First-principles data

SevenNet-l3i5 (machine-learned potential) gives a neutral strontium antisite on the barium site in ordered Ba0.5Sr0.5Hf0.5Ti0.5O3 in No. 216 (relative to the pure elements, supercell of 40 atoms) an E_f of -0.2 eV.

PBE+D3(BJ) predicts that ordered BiSbTe2.5Se0.5 in No. 6 has a formation enthalpy of -0.2 eV atom⁻¹.

PBE predicts that a (110)-oriented surface of AuNiMn2 in No. 123 (8.3 Å thin film) has a DOS near EF (about ±0.2 eV) of 0.536 states/eV per atom and a largest local magnetic moment (spin contribution) of 3.933 μB.

rev-vdW-DF2 gives BiSnSbTe4 in No. 160 a calculated largest spacing between adjacent energy levels near the Fermi level of 0.221 eV and a calculated E_LUMO − E_HOMO of 0.221 eV.

PET-MAD-S 1.6+D3(BJ) (machine-learned potential) gives a 2D sheet of WSSe in No. 156 (N = 2 layers) a cleaving energy of 0.5 J/m².

PET-OMat-S (machine-learned potential) gives a (100)-oriented surface of NiRuSi2 in No. 31 (6.0 Å thin film) a surface formation energy of 1.8 J/m².

PBEsol gives AuAg3Cs4O4 in No. 42 a bulk modulus B of 25 GPa.

r2SCAN gives a (10-10)-oriented surface of ordered Sn0.5Ge0.5 in No. 194 (10.7 Å thin film) (remark: doubtful: it includes the strain energy of another functional's geometry) a surface formation energy of 0.5 J/m².

PBEsol predicts that a (10-10)-oriented surface of 2H-AlP (10.0 Å thin film) has a calculated Eg (direct) of 1.842 eV. Measurements on bulk AlP (F-43m) find a smallest direct gap of 3.6 eV (298 K, at zone centre).

PET-OMAD-S (machine-learned potential) gives ordered Sn0.25Si0.75 in No. 122 (remark: doubtful: the cell and its end members may not have kept one structure) a ΔE_mix vs. I41/amd Sn and I41/amd Si of 119.8 meV per atom.

revPBE gives the (0001) surface of A-type Y2O3 in P-3m1 (17.7 Å film) (remark: doubtful: it includes the strain energy of another functional's geometry) a surface formation energy of 0.5 J/m². Experimentally, Y2O3 (cubic, Ia-3) has a mean surface energy of 1.66 J/m² (surface enthalpy).

PBEsol predicts that the (110) surface of VNiSi in F-43m (3.8 Å film) has a surface formation energy of 2.2 J/m².